Simulation summary

GaAl3 (Pmmm) / DFT-r2SCAN / bare intraband plasma frequency ħω_p 12.12 eV / lowest principal unscreened plasma frequency 11.73 eV / energy of the lowest-lying plasmon 15.21 eV / plasmonic figure of merit −ε′/ε″ at 633 nm 2.3 / solar absorptance of an opaque sample 9 % / T_lum (film thickness 10 nm) 7 %
tetragonal BaSr2CaAg (P4/mmm, #123) / DFT-r2SCAN / bare intraband plasma frequency ħω_p 2.64 eV / energy of the lowest-lying plasmon 4.14 eV / width of the transparency window above the plasmon 0.00 eV / plasmonic figure of merit −ε′/ε″ at 633 nm 0.71 / solar absorptance of an opaque sample 40 % / T_lum (film thickness 10 nm) 51 %
orthorhombic ZrZnSb2 (Amm2, #38) / DFT-r2SCAN / bare intraband plasma frequency ħω_p 5.03 eV / lowest principal unscreened plasma frequency 4.05 eV / energy of the lowest-lying plasmon 16.24 eV / solar absorptance of an opaque sample 44 % / T_lum (film thickness 10 nm) 22 % / width of the hyperbolic frequency range 0.00 eV
monoclinic Mo2Ga4Al3 (C2/m, #12) / DFT-r2SCAN / bare intraband plasma frequency ħω_p 3.23 eV / lowest principal unscreened plasma frequency 2.70 eV / energy of the lowest-lying plasmon 17.47 eV / solar absorptance of an opaque sample 51 % / T_lum (film thickness 10 nm) 20 % / width of the hyperbolic frequency range 0.00 eV